{"formula": "Cd5HgS3TeSe2", "sg": "Pm", "xc": "HSE06", "remark": "doubtful: it includes the strain energy of another functional's geometry", "enthalpy of mixing ΔH_mix from the Pm end members Cd5HgS3Te3 and Cd5HgS3Se3 [meV per atom]": 1.116}